Computed values

Q: What does DFT (r2SCAN) give for the P(In)–P(In) pair in InP (charge +2, Cs symmetry, local vibrational mode: the 7th highest of 12 found about its light atoms, mostly of atoms other than the defect's P and P, in a phonon gap) (remark: its lab check passed, but had no case like this; the defect has a further local mode, which wasn't calculated; further local modes may be missing; may depend on the cell's size and k-points)?
A: The harmonic frequency is 264 cm^-1.